Calculated properties

## Fe grain-boundary diffusion in fcc Cu along the Σ5 (310)[001] symmetric tilt boundary
r²SCAN results
remark: this method missed its lab check
substitutional Fe energy relative to the most stable Fe site there: 0.00 eV
relative stability of the Fe_Cu–V_Cu pair (energy above the most stable Fe state there): 0.69 eV
E(Fe interstitial or interstitialcy) − E(most stable Fe state there): 0.30 eV